amorphous GaZnO_x (Ga/Zn = 5/1), O atom (bonded to 3 Ga; 3.60 Å from the defect) at interstitial H (charge +1; as a hydroxyl; nearest metals Ga at 2.4 Å, Ga at 2.5 Å, Ga at 2.7 Å, Ga at 3.1 Å and Ga at 3.4 Å) by HSE06 on r2SCAN geometries (remark: such values missed their lab check; a learned potential made the glass; includes a lasting rearrangement of the glass) -> nuclear quadrupole coupling constant C_Q of ¹⁷O 6.52 MHz
a-InGaZnO (In:Ga:Zn = 3:2:1), O atom (bonded to 2 In and 1 Ga at 1.91 to 2.09 Å), undefected host, quenched structure no. 6 by HSE06 on r2SCAN geometries (remark: such values missed their lab check; a learned potential made the glass) -> nuclear quadrupole coupling constant C_Q of ¹⁷O 5.98 MHz
a-InGaZnO (In:Ga:Zn = 1:4:1), O atom (bonded to 1 In and 2 Ga; 2.78 Å from the defect) at interstitial H (charge -1; as H on metal; nearest metals Ga at 1.7 Å, Zn at 1.9 Å, Zn at 2.6 Å, Ga at 3.1 Å and Ga at 3.3 Å) by HSE06 on r2SCAN geometries (remark: such values missed their lab check; a learned potential made the glass; usually not the lowest form at this charge) -> nuclear quadrupole coupling constant C_Q of ¹⁷O 5.43 MHz
amorphous InZnO_x (In/Zn = 2/1), O atom (bonded to 2 In and 2 Zn at 2.06 to 2.15 Å), undefected host, quenched structure no. 4 by HSE06 on r2SCAN geometries (remark: such values missed their lab check; a learned potential made the glass) -> nuclear quadrupole coupling constant C_Q of ¹⁷O -1.52 MHz